Within r2SCAN, CaBe2Ge2-type Ir2NdSi2 is found to have a D_calc of 11.32 g/cc, a formation energy ΔE_cp relative to the most competing phases of 26 meV/atom and a total DOS at the Fermi energy of 0.48 per eV per atom.